Simulation summary

We ran r²SCAN on hexagonal zirconium sulfide (ZrS) in P6₃/mmc and found that its lattice constant a is 3.404 Å, its lattice constant c is 7.065 Å, its density is 5.776 g/cm³, its mean distance to the nearest neighbour is 2.642 Å and its shortest distance between two atoms is 2.642 Å.